Cd on Si's site in β-Si3N4 [P63/m] (charge -1, spin 1/2, about Cs symmetry, nucleus: Si with 4 N at 1.72 to 1.73 Å, 1.73 Å from the atom with the most spin, the lower in isotropic coupling's size of 2 such) was studied in DD-PBE0 on HSE06 geometries (remark: the isotropic part lacks core polarization), where its isotropic ²⁹Si hyperfine coupling a equals 27.9 MHz and its axial ²⁹Si hyperfine coupling b (A∥ = a + 2b) equals 0.51 MHz.
Within r²SCAN+rVV10, a C atom (in C6H16N2Ti; bonded to 3 H and N; 2.3 Å above the adsorbate-free surface's top heavy atom) of the adsorbed product of the step O-H* + O-Ti(NEtMe)3* → (O)2Ti(NEtMe)2* + HNEtMe (earlier: Ti(NEtMe)4 binds at O-H and loses NEtMe as HNEtMe) on (001)-oriented anatase TiO2 after surface hydroxylation (4.7 × 10¹⁴ terminal OH groups/cm²) (adsorbate coverage of 0.78 per nm²) (remark: the real surface's full reconstruction is left out; the product may have lower forms) is found to have a shortest bond length C-H of 1.09 Å, a longest bond length C-H of 1.10 Å and a bond length C-N of 1.45 Å.
Within HSE06 ΔSCF on r²SCAN+rVV10 geometries, a surface Zr atom (bonded to 6 O, and to O of the adsorbate; 1.6 Å below the adsorbate-free surface's top heavy atom) beside intact adsorbed N2O on hydroxylated m-ZrO2(-111) at a bridging OH coverage of 4.5 nm⁻² (adsorbate coverage of 0.75 per nm²) (remark: its lab check passed, but had no case like this; less sure for a transition metal in a compound) is found to have a core-level Zr 3d5/2 binding-energy shift (relative to the substrate's own line) of -0.19 eV.
the reaction Mo((CH3)3CN)2Cl2* → Mo((CH3)3CN)2Cl* + Cl* on Mo(110) precovered with 5.7 CH3 per nm² (periodic surface cell of 1.75 square nanometres) was studied in harmonic transition-state theory on r²SCAN+rVV10//rev-vdW-DF2 (remark: the same calculation in rev-vdW-DF2 missed its lab check on clean surfaces' barriers; a ligand has nearly left the adsorbed molecule; the saddle has no imaginary mode on a rigid slab; may be too fast, as any rise to the separated fragments isn't counted), where its log10 of the forward rate constant in s⁻¹ (200 °C) equals 9.7, its log10 of the forward rate constant in s⁻¹ (300 °C) equals 10.2 and its log10 of the forward rate constant in s⁻¹ (400 °C) equals 10.5.